When BaSrSn in F-43m is calculated with LDA, the lowest optical phonon frequency at Γ (imaginary shown as negative) is 95.37 cm⁻¹.

We ran rVV10 on BiSb₃Se₄Te₂ in Pm and found that its average volume per atom is 30.7 Å^3/atom.

We ran PBEsol on MgCu₂SnSSe₃ in Cm and found that its lowest optical phonon frequency at Γ (imaginary shown as negative) is 54.64 cm⁻¹.

When CrTe2 in P63/mmc is calculated with HSE06 (remark: not the ground state; doubtful), the theoretical direct gap Eg,dir is 0.930 eV.

We ran r2SCAN on calcium orthostannate in Pbam (at 12 GPa) and found that its theoretical band gap is 3.87 eV. In the lab, Ca2SnO4 (Pbam) at ambient pressure shows a band gap of 5.05 eV.

When Mn3Zn2Al in Cmmm is calculated with LDA, the magnetization M is 1.34 μB per atom.

When 3R-Lu₂CCl₂ is calculated with r2SCAN+D3(BJ), the lattice parameter a is 3.579 angstrom, the c-axis lattice parameter is 27.13 angstrom, the calculated density is 7.167 g cm⁻³, the average nearest-neighbour interatomic distance is 2.536 angstrom and the mean separation ⟨d⟩ between lutetium and its 6 closest neighbors is 2.562 angstrom. In experiments on it, a = 3.602, c = 27.16 Å (3R).

When Nb₂Se₅ in C2/c is calculated with MACE-MPA-0 (machine-learned potential), the compression modulus is 18 GPa.

When GaNbO4 in I-4m2 is calculated with r2SCAN, the harmonic mean of the directional hole effective masses is 1.275 m₀.

When barium carbonate in C2/m is calculated with HSE06, the lattice parameter a is 7.421 angstrom, the length of lattice vector b is 5.295 angstrom, the c-axis lattice parameter is 8.836 angstrom, the calculated density is 4.142 g cm⁻³, the average nearest-neighbour interatomic distance is 1.562 angstrom and the angle between the a and c axes of the conventional cell is 114.3 degrees. Measurements on BaCO3 (witherite, Pnma) find a density of 4.219 g/cm³.

We ran HSE06 on B₂NP in P-4m2 (at 8 GPa) and found that its theoretical direct gap Eg,dir is 1.238 eV.

When La2PtSi3 in C2 is calculated with OFR2, the near-Fermi-level density of states (DOS, window half-width ≈ 0.4 eV) is 0.477 states/eV per atom.